Computed values

Q: What does DFT-r2SCAN give for Li5Mo7N12 in C2/m (face: (0 0 1))?
A: The minimum surface energy among terminations of the (001) plane is 0.23 J/m^2.